First-principles data

With r2SCAN+D3(BJ), we obtain for the neutral point defect Hf_Sc in CuHfSc (I4mm, no. 107) (cell size N_atoms = 27) a density of states within about 0.4 eV of the Fermi level of 1.066 states/eV per atom.